DFT results

Formula  Space group  System  Theory  Remark  Result
N3 Nb1 Ta2  Pmm2  neutral Ta vacancy (site 3 of 3), periodic cell with 24 atoms  PBEsol  -  near-Fermi-level density of states (DOS, window half-width ≈ 0.4 eV) 0.263 states/eV per atom
Bi4Sb4S6Te5Se  Pm  -  r2SCAN+D3(BJ)  -  E<sub>f</sub> -0.32 eV/atom
Hf1 Se2  -  P dopant on a Se site in a sheet, with 7.14% phosphorus and -0.8% equibiaxial strain in the sheet plane  PBEsol  -  work function Φ 5.88 eV
Hf1 O8 Si2 Zr1  Pm  -  PBE  -  mean atomic volume 11.1 Å³/atom
Hf1 S2 Se2 Zr1  P3m1  As dopant on a S site (next to 3 Hf), 1 out of 8  r2SCAN+rVV10  doubtful: it includes the strain energy of another functional's geometry  substitution energy 2.91 eV
TlI  Fm-3m  (001) surface, 10.7 Å film  PET-OMat-S (machine-learned potential)  -  surface energy 0.06 J/m²
S1 Se2  C2  -  HSE06@PBE  -  calculated band-gap energy 1.55 eV
Cd4 Hg3 Te8 Zn1  C2  -  PBEsol+D3(BJ)  doubtful: the gap is so narrow that the bands may be inverted  effective mass of electrons 0.02 m₀